Computed values

cubic Rh4InSe8 in F-43m, no. 216, (001) face, thickness t = 5.3 Å
functional: DFT (PBEsol)
surface energy: 0.41 J/m²

trigonal Ti6ZnAs2 in P31m, no. 157, neutral Ti-on-Zn antisite (Ti_Zn), supercell size: 54 atoms
functional: HSE12
density of states within about 0.4 eV of the Fermi level: 0.456 states/eV per atom

orthorhombic La2Pt3As in Fmmm, no. 69, P dopant on an As site (P_As), substituted fraction x = 1/6
functional: r2SCAN+D3(BJ)-ATM
density of states within about 0.4 eV of the Fermi level: 0.432 states/eV per atom

tetragonal TaW6Al in P4/mmm, no. 123, Ge dopant on an Al site (Ge_Al), substituted fraction x = 1/4
functional: BEEF-vdW
density of states within about 0.4 eV of the Fermi level: 0.685 states/eV per atom